{"compound": "cubic GaN", "system": "(110) face, 9.5-Å-thick slab", "method": "GGA-PBEsol", "electron affinity [eV]": 4.2, "measured": "GaN (wurtzite, P63mc): electron affinity = 4.1 eV (298 K)"}
{"compound": "Cd3ZnCl8", "space_group": "C2/m", "method": "PBE+D3(BJ)", "electron effective mass [m_e]": 0.38}
{"compound": "CoPtNi", "space_group": "P4/nmm", "system": "(100) surface, 3.9 Å film", "method": "EAM (force field)", "surface energy [J/m2]": 2.6}
{"compound": "WO3", "space_group": "P4/nmm", "system": "neutral O vacancy (next to 1 W), 32-atom cell", "method": "RPBE", "remark": "doubtful", "net spin moment of the cell [μB]": 0.430, "largest spin moment on one atom [μB]": 0.130}
{"compound": "TiSnS4", "space_group": "Imma", "system": "(110) face, 7.6-Å-thick slab", "method": "PET-MAD-S 1.6 (machine-learned potential)", "surface energy [J/m2]": 0.4}
{"compound": "WTi4C5", "space_group": "R-3m", "system": "N-on-C substitution (site 3 of 3), with 6.67% nitrogen", "method": "GGA-PBE", "lattice constant a [Å]": 3.067, "lattice constant c [Å]": 37.72, "mean distance from the doped site to its 6 nearest neighbours [Å]": 2.251, "change in volume per atom [%]": 0.133}
{"compound": "SiC", "space_group": "Cm", "method": "GGA-PBE", "shortest distance between two atoms [Å]": 1.534}
{"compound": "zinc-blende CdS", "space_group": "F-43m", "method": "PET-OMat-S (machine-learned potential)", "bulk modulus [GPa]": 54, "measured": "CdS (P63mc): bulk modulus = 59 GPa"}
{"compound": "ReSb4", "space_group": "P-1", "system": "(010) surface, 19.4 Å film", "method": "GGA-PBEsol", "density of states within about 0.2 eV of the Fermi level [states/eV per atom]": 0.453}
{"compound": "HfZrO4", "space_group": "P21/m", "system": "neutral O vacancy (site 2 of 4), 24-atom cell", "method": "GGA-PBE", "largest shift of a host atom [Å]": 0.113}
{"compound": "Ca3P2O8", "space_group": "R-3m", "method": "DFT-LDA", "remark": "doubtful: it includes the strain energy of another functional's geometry", "formation energy [eV/atom]": -3.3, "measured": "Ca3P2O8 (β (low-temperature form), R3c): formation enthalpy = -984.9 kcal/mol, or -3.285 eV/atom (298 K)"}
{"compound": "GaAlP2", "space_group": "P3m1", "system": "(11-20) surface, 7.7 Å film", "method": "SevenNet-0+D3(BJ) (machine-learned potential)", "surface energy [J/m2]": 1.0}
{"compound": "α-cristobalite SiO2", "space_group": "P41212", "system": "(001) face, 5.3-Å-thick slab", "method": "HSE06@PBE", "ionization potential [eV]": 9.0, "measured": "SiO2 (amorphous): ionisation energy = 9.4 eV"}
{"compound": "Cu2BrCl", "space_group": "P-4m2", "method": "GFN1-xTB (tight binding)", "shear modulus (Hill average) [GPa]": 12.29, "Young's modulus (Hill average) [GPa]": 34.33, "energy of mixing from CuCl and CuBr in the F-43m structure [meV/atom]": -4.045, "Poisson's ratio (Hill average)": 0.397, "longitudinal speed of sound in a polycrystal [km/s]": 4.009, "transverse speed of sound in a polycrystal [km/s]": 1.661}
{"compound": "laitakarite (Bi4Se3)", "system": "neutral Se monovacancy (3-fold site), 28-atom supercell at +0.8% (0001) epitaxial strain", "method": "HSE", "theoretical gap between filled and empty levels [eV]": 0.166}
{"compound": "LaZn2InAs", "space_group": "P4/nmm", "system": "(100) surface, 4.7 Å film", "method": "GGA-PBE", "density of states within about 0.2 eV of the Fermi level [states/eV per atom]": 0.521}
{"compound": "Zn2SSe", "space_group": "R3m", "system": "neutral Se monovacancy (site 2 of 2), 32-site supercell", "method": "mBJ", "theoretical widest gap near the Fermi level [eV]": 2.262, "theoretical gap between filled and empty levels [eV]": 2.262}
{"compound": "CaLa3Sn2", "space_group": "P-3m1", "method": "PET-MAD-S 1.6 (machine-learned potential)", "remark": "doubtful: the cell and its end members may not have kept one structure", "energy of mixing from La2Sn and Ca2Sn in the P63/mmc structure [meV/atom]": 24.75}
{"compound": "Pb7S5Te2", "space_group": "P-1", "system": "Cu substituting for Pb (next to 5 S and 1 Te), 1 in 14", "method": "WC", "remark": "doubtful: it includes the strain energy of another functional's geometry", "substitution energy [eV]": 2.0}
{"compound": "rutile VO2", "space_group": "P42/mnm", "method": "HSE06+D3(BJ)-ATM", "largest spin moment on one atom [μB]": 0.826}
{"compound": "reidite (ZrSiO4)", "system": "(001) face, 8.0-Å-thick slab", "method": "DFT-LDA", "ionization potential [eV]": 7.7}
{"compound": "Ga6N3P2As", "space_group": "P3m1", "method": "GGA-PBEsol", "density of states within about 0.4 eV of the Fermi level [states/eV per atom]": 0.082}
{"compound": "GeSi3", "space_group": "P3m1", "system": "neutral antisite Si on the Ge sublattice, 36-atom cell, Ge-rich growth conditions", "method": "PET-OMat-S (machine-learned potential)", "formation energy [eV]": -0.1}
{"compound": "Zn6Al3GaO12", "space_group": "Pm", "method": "HSE", "theoretical band gap [eV]": 3.2}
{"compound": "TiW3", "space_group": "Fm-3m", "method": "vdW-DF-cx", "density of states within about 0.4 eV of the Fermi level [states/eV per atom]": 0.737}
{"compound": "paraelectric CsH2PO4", "system": "neutral native O interstitial, 32-site supercell", "method": "DFT-LDA", "net spin moment of the cell [μB]": 2}
{"compound": "Hg3Mg3Se5S", "space_group": "P31m", "method": "GGA-PBEsol", "formation energy [eV/atom]": -0.7}
{"compound": "SnGeO4", "space_group": "P21/c", "system": "(001) face, 4.9-Å-thick slab", "method": "SevenNet-0 (machine-learned potential)", "surface energy [J/m2]": 1.0}
{"compound": "Hf3P2", "space_group": "Pnma", "system": "neutral O interstitial, 40-atom cell, Hf-rich", "method": "MACE-MPA-0 (machine-learned potential)", "formation energy [eV]": -4.4}
{"compound": "monoclinic KO3Cl", "system": "Te-on-Cl substitution, 1 of 8 replaced", "method": "r²SCAN", "remark": "doubtful", "substitution energy [eV]": -1.4}
{"compound": "CdHgSTe", "space_group": "P3m1", "system": "neutral antisite S on the Cd sublattice, 36-site supercell", "method": "GGA-PBEsol", "remark": "doubtful: the moment doesn't fit the electron count, so bands are partly filled on this k-mesh", "net spin moment of the cell [μB]": 1.675, "largest spin moment on one atom [μB]": 0.338}
{"compound": "half-Heusler TiNiSn", "system": "(110) face, 8.3-Å-thick slab", "method": "MACE-MPA-0+D3(BJ) (machine-learned potential)", "surface energy [J/m2]": 2.1}